DFT results

1. Sr8PdGa2 (space group C2/m): r2SCAN formation energy -0.25 eV/atom
2. BiSc$_6$Se$_3$S$_2$ (space group #12): r2SCAN formation energy -1.70 eV/atom
3. VNi5Zn2 (space group I4/mmm): r2SCAN formation energy -0.23 eV/atom
4. Ti2AuB2 (space group Cmmm): r2SCAN formation energy -0.79 eV/atom
5. ordered Sr$_{0.5}$Ca$_{0.5}$AgI$_3$ (space group #148): r2SCAN+rVV10 formation energy -1.19 eV/atom
6. CuGeS3 (space group P21/m): r2SCAN+rVV10 formation energy -0.29 eV/atom
7. CaScF$_5$ (space group #15): r2SCAN formation energy -4.22 eV/atom
8. TiRh$_4$In$_3$ (space group #139): r2SCAN formation energy -0.64 eV/atom
9. Hf$_2$Pd$_2$Ag (space group #127): r2SCAN formation energy -0.49 eV/atom
10. KHgBr (space group #129): r2SCAN+rVV10 formation energy -1.19 eV/atom
11. CaNiRhGe2 (space group I-4m2): r2SCAN formation energy -0.67 eV/atom
12. NaLa$_5$Se$_8$ (space group #82): r2SCAN+rVV10 formation energy -2.28 eV/atom